Computed values

Q: What does transition-state theory on ωB97M-V//r²SCAN+rVV10 give for the reaction O-Mn(EtCp)* + NH3 → O-Mn(NH2)* + EtCpH (co-reactant's ligand exchange; following O-H* + Mn(EtCp)2 → O-Mn(EtCp)* + EtCpH; the grafted Mn is bonded to one O and one OH of the surface) on alpha-cristobalite SiO2 (101) surface, single silanol coverage 4.9 /nm² (1.63 nm² cell) (remark: r2SCAN+rVV10 missed its lab check on barriers; a lower path may exist)?
A: The log10 of the rate constant of crossing the barrier in s⁻¹ (from the adsorbed state, 400 °C) is 0.8.

Task: estimate the rev-vdW-DF2 result for single-layer ZrS2 stacked on polar single-layer In2Te3 with the α-In2Se3 structure (2×2 on √3×√3 cells, rotated by 30°, the polar layer strained to fit, the polar layer's dipole away from ZrS2, which lies on its sixfold side) (remark: not checked against measurements).
Answer: valence band offset (ZrS2's edge minus the polar layer's) -0.916 eV, valence band edge of ZrS2 relative to the vacuum below the polar layer -5.484 eV, conduction band offset (ZrS2's edge minus the polar layer's) -0.306 eV and conduction band edge of ZrS2 relative to the vacuum below the polar layer -4.388 eV

Task: estimate the r²SCAN on HSE06 geometries result for a Pd-on-Ga substitution (Pd_Ga) in zinc blende GaAs (charge 0, spin 3/2, about Td symmetry, nucleus: Ga with 4 As at 2.45 Å, 8.01 Å from the atom with the most spin, mean of 12 alike) (remark: the ground state is unsure).
Answer: net spin on the atom (in its Voronoi cell) 0.007 electrons

Task: estimate the binary-encounter-Bethe (BEB) theory on Hartree-Fock orbitals with an ωB97M-V threshold result for gaseous FeCl(CO)3 (name: tricarbonylchloroiron) (remark: not checked against measurements; a ground state's spin is unsure).
Answer: total electron-impact ionization cross section at 10 eV 0.0850 Å²

Q: What does r²SCAN ΔSCF on r²SCAN+rVV10 geometries give for a C atom (in C14H18Ru; bonded to H, 2 C and Ru; one of 4 alike) of reacted Ru(EtCp)2 (rearranged) on pristine Ru(0001) (coverage 0.99 per nm²) (remark: not checked against measurements; other products may be lower)?
A: The core-level C 1s binding-energy shift (relative to C bonded to H, 2 C and Ru in gaseous Ru(EtCp)2, a mean over 8 such atoms, after adding the adsorbate-free surface's work function) is -0.30 eV, the initial-state part of the C 1s shift (relative to C bonded to H, 2 C and Ru in gaseous Ru(EtCp)2, a mean over 8 such atoms, after adding the adsorbate-free surface's work function) is 1.82 eV and the final-state (screening) part of the C 1s shift (relative to C bonded to H, 2 C and Ru in gaseous Ru(EtCp)2, a mean over 8 such atoms, after adding the adsorbate-free surface's work function) is -2.12 eV.

Q: What does r²SCAN with semicore states give for an O atom (bonded to 4 In at 2.09 to 2.27 Å) in amorphous In-Ga-Zn oxide (In:Ga:Zn = 10:1:1) (defect-free, quenched sample 7) (remark: such values missed their lab check; a learned potential made the glass)?
A: The quadrupole coupling C_Q of ¹⁷O is 2.57 MHz.

Task: estimate the PBEsol on r²SCAN geometries result for vacancy-mediated migration of Hf in PtAl2 (Fm-3m, no. 225) (on Al's site, paired with a vacancy of Al, rich limits set by the pure elements or spontaneous vacancies, ignoring other compounds) (remark: the same calculation in r2SCAN missed its lab check; diffusion in real samples may be far faster).
Answer: activation energy of diffusion with equilibrium vacancies (Pt-rich) 2.01 eV and activation energy of diffusion with equilibrium vacancies (Al-rich) 3.31 eV

Q: What does GGA-PBEsol give for Cl diffusion along the coincidence interface of Cu(111) with Al-terminated wurtzite AlN(0001) (matched at 13:9 surface cells, rotated by 13.9°, AlN strained by -2.2% and -2.2%) (remark: the same calculation in r2SCAN missed its lab check; an idealized interface; may depend on the cell's width)?
A: The activation energy including any defect formation (along [-101]) is 1.95 eV, the activation energy including any defect formation (along [1-21]) is 1.95 eV, the activation energy in the easiest direction minus the bulk's is 0.35 eV and the activation energy in the easiest direction minus the bulk's, plus the segregation energy is -1.23 eV.

Task: estimate the DFT-LDA result for t-phase Hf0.5Zr0.5O2 (space group P42/nmc) with 3.12 cation% Ge and 3.12 cation% Ti (stress-free, one quasi-random Hf15Zr15GeTiO64 cell) (remark: the same calculation in r2SCAN+rVV10 missed its lab check).
Answer: energy relative to the polar Pca21 phase 11.0 meV per formula unit

Task: estimate the harmonic transition-state theory on RPBE//rev-vdW-DF2 result for the dissociation of Ru(cyclo[CCHCHCHCHCH])* into Ru* and cyclo[CCHCHCHCHCH]* on the Al/Ru-terminated RuAl(110) surface (remark: an adsorbate's ring lies on the surface, and has nearly left its metal; the saddle has no imaginary mode on a rigid slab).
Answer: log10 of the forward rate constant in s⁻¹ (200 °C) -2.8, log10 of the forward rate constant in s⁻¹ (300 °C) -0.1 and log10 of the forward rate constant in s⁻¹ (400 °C) 1.8

Q: What does LDA on PBEsol geometries give for In randomly substituted for Al in NiAl (Pm-3m, no. 221) (25.0 per 100 lattice sites, or 50% of the Al sites)?
A: The density of states at the Fermi level is 0.40 states/(eV atom).

Q: What does HSE06 ΔSCF give for an O atom (bonded to 2 Al at 1.82 to 1.83 Å and 1 Ga at 1.95 Å; 2.5 Å from the defect's centre; 1.0 Å into the amorphous Al2O3 from the interface at the Ga face (0001) of Al0.25Ga0.75N) at an O vacancy (charge +1; spin moment 1 μB; 3.0 Å into the amorphous Al2O3 from the interface at the Ga face (0001) of Al0.25Ga0.75N) in a stack of Al0.25Ga0.75N(0001) with an overlayer of Al2O3 (remark: atoms' shifts narrowly missed their lab check; one small model of the interface; the glass has partly ordered; the mean of any spin-split line)?
A: The core-level O 1s binding-energy shift (relative to the same atom without the defect) is 0.49 eV.

Q: What does r²SCAN+rVV10//rev-vdW-DF2 give for an adsorbed NO layer on ZrAl3(110) (D0₂₃ structure, Al-terminated) (1.47 nm² cell) (remark: not checked against measurements; at best metastable in rev-vdW-DF2; may be too high, as it was run without spin)?
A: The mean adsorption energy per adsorbate (negative if bound) (0.7 per nm²) is -3.19 eV and the mean adsorption energy per adsorbate (negative if bound) (2.7 per nm²) is -3.03 eV.

Task: estimate the rev-vdW-DF2 result for the surface step CpRh(cod)* + O* → CpRh(cyclo[CCH2CH2CHCHCH2CH2CH])* + OH* on the Rh(100) surface (cod: 1,5-cyclooctadiene).
Answer: C-H distance in the transition state (breaking bond) 1.38 Å, H-O distance in the transition state (forming bond) 1.27 Å, magnitude of the transition state's imaginary frequency (rigid slab) 1438 cm-1, net Bader charge on the adsorbate in the transition state -0.42 e and zero-point correction to the forward barrier -0.13 eV

Q: What does LAK on r²SCAN geometries give for an O atom (bonded to 1 In, 1 Ga and 1 Zn; 2.73 Å from the defect) at an O vacancy holding one H (charge -1; as H on metal; the missing O was bonded to 1 In, 1 Ga and 1 Zn; nearest metals Ga at 1.8 Å, Zn at 2.1 Å, In at 2.6 Å, Zn at 3.0 Å and Ga at 3.2 Å) in amorphous InGaZnO_x (In/Ga/Zn molar ratio 1/2/1) (remark: such values missed their lab check; a learned potential made the glass; it may ionize in a larger cell; metals trap two of the electrons, and in HSE06 such forms are almost never as stable as charge +1)?
A: The quadrupole coupling C_Q of ¹⁷O is 4.47 MHz.

Q: What does r²SCAN on HSE06 geometries give for a Zr-on-Al substitution paired with a Cl-on-O substitution (Zr_Al–Cl_O) in α-Al2O3 (charge 0, spin 1, about C1 symmetry, nucleus: Al with 6 O at 1.85 to 2.01 Å, 3.47 Å from the atom with the most spin) (remark: the ground state is unsure; the isotropic part lacks core polarization)?
A: The isotropic ²⁷Al hyperfine coupling a is 11.4 MHz and the axial ²⁷Al hyperfine coupling b (A∥ = a + 2b) is 0.75 MHz.